DFT results

With DFT (PBEsol), we obtain for Pca2₁ Hf0.5Zr0.5O2 with 6.25% Y on cation sites, compensated by vacancies on 1.56% of O sites (film orientation (111), biaxial strain -2%, alloy model: one Hf15Zr15Y2O63 SQS, domain state: single, tensor axes: 1 = long axis, 3 = P direction from the fluorite reference) (remark: not checked against measurements) an elastic stiffness C44 of 82 GPa, an elastic stiffness C55 of 82 GPa and an elastic stiffness C66 of 118 GPa. With HSE06 hybrid DFT, we obtain for Pca2₁ ZrO2 with 3.12% Cd on cation sites, compensated by vacancies on 1.56% of O sites (zero external stress, one Zr31CdO63 SQS supercell, one domain, index 1 for the long axis and 3 for the polar axis, pointing along P relative to fluorite) (remark: not checked against measurements) an elastic stiffness C44 of 83 GPa, an elastic stiffness C55 of 75 GPa and an elastic stiffness C66 of 111 GPa. With r2SCAN meta-GGA, we obtain for Pca2₁ ZrO2 with 6.25% Zn on cation sites, compensated by vacancies on 3.12% of O sites (zero external stress, one Zr30Zn2O62 SQS supercell, one domain, index 1 for the long axis and 3 for the polar axis, pointing along P relative to fluorite) (remark: not checked against measurements) an elastic stiffness C44 of 66 GPa, an elastic stiffness C55 of 63 GPa and an elastic stiffness C66 of 84 GPa. With DFT (PBEsol), we obtain for ZrO2:Si in the polar orthorhombic phase at 12.5% cation substitution, the dopants filling adjacent (100) cation planes in turn (0 GPa, relaxed Zr28Si4O64 supercell, single domain, 1-axis on the long axis, 3-axis on the polarization vector as defined from cubic fluorite) (remark: not checked against measurements) an elastic stiffness C44 of 76 GPa, an elastic stiffness C55 of 62 GPa and an elastic stiffness C66 of 101 GPa. With HSE06 hybrid DFT, we obtain for polar orthorhombic (Pca21) Hf0.5Zr0.5O2 with Y on 6.25% of the cation sites and F on 3.12% of the anion sites (stress-free, one quasi-random Hf15Zr15Y2O62F2 cell, single domain, axis 1 the long one and 3 along the polarization as counted from fluorite) (remark: not checked against measurements) an elastic stiffness C44 of 91 GPa, an elastic stiffness C55 of 82 GPa and an elastic stiffness C66 of 121 GPa. With DFT (PBEsol), we obtain for Pca2₁ HfO2 with 3.12% Ba on cation sites, compensated by vacancies on 1.56% of O sites (film orientation (111), biaxial strain 0%, alloy model: one Hf31BaO63 SQS, domain state: single, tensor axes: 1 = long axis, 3 = P direction from the fluorite reference) (remark: not checked against measurements) an elastic stiffness C44 of 88 GPa, an elastic stiffness C55 of 85 GPa and an elastic stiffness C66 of 119 GPa. With r2SCAN+rVV10, we obtain for polar orthorhombic (Pca21) HfO2 with Sr on 6.25% of the cation sites and compensating vacancies on 3.12% of the O sites ((001) film at 0% biaxial strain, one quasi-random Hf30Sr2O62 cell, single domain, axis 1 the long one and 3 along the polarization as counted from fluorite) (remark: not checked against measurements) an elastic stiffness C44 of 92 GPa, an elastic stiffness C55 of 82 GPa and an elastic stiffness C66 of 113 GPa. Calculations on Pca2₁ HfO2 with 3.12% Sr on cation sites, compensated by vacancies on 1.56% of O sites (film orientation (001), biaxial strain -2%, alloy model: one Hf31SrO63 SQS, domain state: single, tensor axes: 1 = long axis, 3 = P direction from the fluorite reference) with r2SCAN meta-GGA (remark: not checked against measurements) yield an elastic stiffness C44 of 98 GPa, an elastic stiffness C55 of 97 GPa and an elastic stiffness C66 of 140 GPa. Calculations on polar orthorhombic (Pca21) HfO2 with Sn on 6.25% of the cation sites (film orientation (001), biaxial strain +2%, alloy model: one Hf30Sn2O64 SQS, domain state: single, tensor axes: 1 = long axis, 3 = P direction from the fluorite reference) with DFT (PBEsol) (remark: not checked against measurements) yield an elastic stiffness C44 of 84 GPa, an elastic stiffness C55 of 63 GPa and an elastic stiffness C66 of 104 GPa. With DFT (PBEsol), we obtain for Y/F co-substituted polar orthorhombic ZrO2, Y at 6.25% of the cation sublattice and F at 3.12% of the anion sublattice (zero external stress, one Zr30Y2O62F2 SQS supercell, one domain, index 1 for the long axis and 3 for the polar axis, pointing along P relative to fluorite) (remark: not checked against measurements) an elastic stiffness C44 of 80 GPa, an elastic stiffness C55 of 80 GPa and an elastic stiffness C66 of 113 GPa. Calculations on Pca2₁ HfO2 with 12.5% Sc on cation sites, compensated by vacancies on 3.12% of O sites (film orientation (001), biaxial strain -2%, alloy model: one Hf28Sc4O62 SQS, domain state: single, tensor axes: 1 = long axis, 3 = P direction from the fluorite reference) with r2SCAN meta-GGA (remark: not checked against measurements) yield an elastic stiffness C44 of 85 GPa, an elastic stiffness C55 of 80 GPa and an elastic stiffness C66 of 123 GPa. With DFT (PBEsol), we obtain for Si-doped polar orthorhombic (Pca2_1) ZrO2 with Si on 3.12% of the cation sites and uncompensated vacancies on 3.12% of the O sites (zero external stress, one Zr31SiO62 SQS supercell, one domain, index 1 for the long axis and 3 for the polar axis, pointing along P relative to fluorite) (remark: not checked against measurements) an elastic stiffness C44 of 80 GPa, an elastic stiffness C55 of 76 GPa and an elastic stiffness C66 of 111 GPa. With DFT-LDA, we obtain for Pca2₁ Hf0.5Zr0.5O2 with 6.25% Al on cation sites, compensated by vacancies on 1.56% of O sites (film orientation (001), biaxial strain -1%, alloy model: one Hf15Zr15Al2O63 SQS, domain state: single, tensor axes: 1 = long axis, 3 = P direction from the fluorite reference) (remark: not checked against measurements) an elastic stiffness C44 of 75 GPa, an elastic stiffness C55 of 77 GPa and an elastic stiffness C66 of 120 GPa. With r2SCAN+rVV10, we obtain for Pca2₁ ZrO2 with 3.12% Ba on cation sites, compensated by vacancies on 1.56% of O sites (zero external stress, one Zr31BaO63 SQS supercell, one domain, index 1 for the long axis and 3 for the polar axis, pointing along P relative to fluorite) (remark: not checked against measurements) an elastic stiffness C44 of 85 GPa, an elastic stiffness C55 of 83 GPa and an elastic stiffness C66 of 113 GPa. Calculations on Pca2₁ Hf0.5Zr0.5O2 with 6.25% Er on cation sites, compensated by vacancies on 1.56% of O sites (film orientation (111), biaxial strain 0%, alloy model: one Hf15Zr15Er2O63 SQS, domain state: single, tensor axes: 1 = long axis, 3 = P direction from the fluorite reference) with DFT-LDA (remark: not checked against measurements) yield an elastic stiffness C44 of 85 GPa, an elastic stiffness C55 of 85 GPa and an elastic stiffness C66 of 121 GPa. With r2SCAN meta-GGA, we obtain for o-HfO2 (Pca2₁, polar) ((111) film, +2% biaxial strain, single domain, axis 1 = long axis, axis 3 ∥ P (fluorite reference)) (remark: not checked against measurements) an elastic stiffness C44 of 90 GPa, an elastic stiffness C55 of 69 GPa and an elastic stiffness C66 of 117 GPa. With DFT (PBEsol), we obtain for HfO2:(In,Ta) in the polar Pca2₁ phase, on 6.25% and 6.25% of cation sites respectively (zero external stress, one Hf28In2Ta2O64 SQS supercell, one domain, index 1 for the long axis and 3 for the polar axis, pointing along P relative to fluorite) (remark: not checked against measurements) an elastic stiffness C44 of 89 GPa, an elastic stiffness C55 of 87 GPa and an elastic stiffness C66 of 128 GPa. Calculations on Pca2₁ HfO2 with 6.25% La on cation sites, compensated by vacancies on 1.56% of O sites (film orientation (111), biaxial strain +1%, alloy model: one Hf30La2O63 SQS, domain state: single, tensor axes: 1 = long axis, 3 = P direction from the fluorite reference) with DFT (PBEsol) (remark: not checked against measurements) yield an elastic stiffness C44 of 82 GPa, an elastic stiffness C55 of 71 GPa and an elastic stiffness C66 of 106 GPa. Calculations on polar orthorhombic (Pca21) Hf0.5Zr0.5O2 with Sn on 6.25% of the cation sites (film orientation (001), biaxial strain 0%, alloy model: one Hf15Zr15Sn2O64 SQS, domain state: single, tensor axes: 1 = long axis, 3 = P direction from the fluorite reference) with DFT-LDA (remark: not checked against measurements) yield an elastic stiffness C44 of 91 GPa, an elastic stiffness C55 of 92 GPa and an elastic stiffness C66 of 134 GPa. With r2SCAN meta-GGA, we obtain for polar orthorhombic (Pca21) HfO2 with Ti on 6.25% of the cation sites (film orientation (001), biaxial strain -1%, alloy model: one Hf30Ti2O64 SQS, domain state: single, tensor axes: 1 = long axis, 3 = P direction from the fluorite reference) (remark: not checked against measurements) an elastic stiffness C44 of 96 GPa, an elastic stiffness C55 of 95 GPa and an elastic stiffness C66 of 143 GPa. Calculations on Pca2₁ Hf0.5Zr0.5O2 with 18.8% Y on cation sites, compensated by vacancies on 4.69% of O sites (zero external stress, one Hf13Zr13Y6O61 SQS supercell, one domain, index 1 for the long axis and 3 for the polar axis, pointing along P relative to fluorite) with DFT (PBEsol) (remark: not checked against measurements; the polar phase is strongly distorted; a more distorted form of the stress-free polar phase is lower) yield an elastic stiffness C44 of 66 GPa, an elastic stiffness C55 of 61 GPa and an elastic stiffness C66 of 83 GPa. Calculations on polar orthorhombic (Pca21) Hf0.5Zr0.5O2 with Ti on 9.38% of the cation sites (zero external stress, one Zr15Hf14Ti3O64 SQS supercell, one domain, index 1 for the long axis and 3 for the polar axis, pointing along P relative to fluorite) with DFT-LDA (remark: not checked against measurements) yield an elastic stiffness C44 of 86 GPa, an elastic stiffness C55 of 88 GPa and an elastic stiffness C66 of 131 GPa. Calculations on polar orthorhombic (Pca21) ZrO2 with Ge on 6.25% of the cation sites and uncompensated vacancies on 1.56% of the O sites (stress-free, one quasi-random Zr30Ge2O63 cell, single domain, axis 1 the long one and 3 along the polarization as counted from fluorite) with DFT-LDA (remark: not checked against measurements) yield an elastic stiffness C44 of 76 GPa, an elastic stiffness C55 of 77 GPa and an elastic stiffness C66 of 110 GPa. With HSE06 hybrid DFT, we obtain for polar orthorhombic (Pca21) Hf0.5Zr0.5O2 with Zn on 6.25% of the cation sites and compensating vacancies on 3.12% of the O sites (stress-free, one quasi-random Hf15Zr15Zn2O62 cell, single domain, axis 1 the long one and 3 along the polarization as counted from fluorite) (remark: not checked against measurements) an elastic stiffness C44 of 77 GPa, an elastic stiffness C55 of 71 GPa and an elastic stiffness C66 of 99 GPa. Calculations on polar orthorhombic (Pca21) ZrO2 ((101) film at 0% biaxial strain, single domain, axis 1 the long one and 3 along the polarization as counted from fluorite) with r2SCAN meta-GGA (remark: not checked against measurements) yield an elastic stiffness C44 of 86 GPa, an elastic stiffness C55 of 84 GPa and an elastic stiffness C66 of 122 GPa. Calculations on polar orthorhombic (Pca21) Hf0.5Zr0.5O2 with Ce on 6.25% of the cation sites (film orientation (111), biaxial strain -2%, alloy model: one Hf15Zr15Ce2O64 SQS, domain state: single, tensor axes: 1 = long axis, 3 = P direction from the fluorite reference) with DFT (PBEsol) (remark: not checked against measurements) yield an elastic stiffness C44 of 85 GPa, an elastic stiffness C55 of 89 GPa and an elastic stiffness C66 of 126 GPa. Calculations on Hf0.5Zr0.5O2:(Al,Ta) in the polar Pca2₁ phase, on 6.25% and 6.25% of cation sites respectively (zero external stress, one Hf14Zr14Al2Ta2O64 SQS supercell, one domain, index 1 for the long axis and 3 for the polar axis, pointing along P relative to fluorite) with r2SCAN meta-GGA (remark: not checked against measurements) yield an elastic stiffness C44 of 85 GPa, an elastic stiffness C55 of 70 GPa and an elastic stiffness C66 of 113 GPa. With DFT (PBEsol), we obtain for Pca2₁ ZrO2 with 3.12% Sr on cation sites, compensated by vacancies on 1.56% of O sites (film orientation (001), biaxial strain -1%, alloy model: one Zr31SrO63 SQS, domain state: single, tensor axes: 1 = long axis, 3 = P direction from the fluorite reference) (remark: not checked against measurements) an elastic stiffness C44 of 80 GPa, an elastic stiffness C55 of 82 GPa and an elastic stiffness C66 of 116 GPa. Calculations on polar orthorhombic (Pca21) HfO2 with Sn on 18.8% of the cation sites (zero external stress, one Hf26Sn6O64 SQS supercell, one domain, index 1 for the long axis and 3 for the polar axis, pointing along P relative to fluorite) with r2SCAN+rVV10 (remark: not checked against measurements) yield an elastic stiffness C44 of 94 GPa, an elastic stiffness C55 of 76 GPa and an elastic stiffness C66 of 129 GPa. With DFT-LDA, we obtain for Hf0.5Zr0.5O2:(Y,W) in the polar Pca2₁ phase, on 12.5% and 6.25% of cation sites respectively (zero external stress, one Hf13Zr13Y4W2O64 SQS supercell, one domain, index 1 for the long axis and 3 for the polar axis, pointing along P relative to fluorite) (remark: not checked against measurements) an elastic stiffness C44 of 84 GPa, an elastic stiffness C55 of 83 GPa and an elastic stiffness C66 of 118 GPa. Calculations on Pca2₁ Hf0.5Zr0.5O2 with 9.38% Ni on cation sites, compensated by vacancies on 4.69% of O sites (zero external stress, one Zr15Hf14Ni3O61 SQS supercell, one domain, index 1 for the long axis and 3 for the polar axis, pointing along P relative to fluorite) with r2SCAN+rVV10 (remark: not checked against measurements) yield an elastic stiffness C44 of 66 GPa, an elastic stiffness C55 of 68 GPa and an elastic stiffness C66 of 90 GPa. Calculations on HfO2:Zr in the polar orthorhombic phase at 75% cation substitution, the dopants filling adjacent (100) cation planes in turn (0 GPa, relaxed Zr24Hf8O64 supercell, single domain, 1-axis on the long axis, 3-axis on the polarization vector as defined from cubic fluorite) with HSE06 hybrid DFT (remark: not checked against measurements) yield an elastic stiffness C44 of 93 GPa, an elastic stiffness C55 of 86 GPa and an elastic stiffness C66 of 126 GPa.